Simulation summary

r2SCAN predicts that tetragonal Ti₂NiPdAu₂Al₂ (P-4m2) has a mean interband ε2 from 800 to 2500 nm of 27.
r2SCAN predicts that monoclinic Sc₂HfZrAs₄ (P2/m) has a mean interband ε2 from 800 to 2500 nm of 8.2.
r²SCAN+rVV10 gives monoclinic Zr₄PTe₅ (C2/m) a mean interband ε2 from 800 to 2500 nm of 12.
r2SCAN predicts that Pt6Cu5In (P2/m) has a mean interband ε2 from 800 to 2500 nm of 31.
r2SCAN predicts that tetragonal Hf₂Pd₉Zn (P4/mmm) has a mean interband ε2 from 800 to 2500 nm of 16.
r2SCAN gives tetragonal Ag₆AlSb (P4/mmm) a mean interband ε2 from 800 to 2500 nm of 46.
r2SCAN gives monoclinic Sr₂Mg₃Si₄ (C2/m) a mean interband ε2 from 800 to 2500 nm of 15.
r2SCAN predicts that Pd2HfGa (Pmmn) has a mean interband ε2 from 800 to 2500 nm of 25.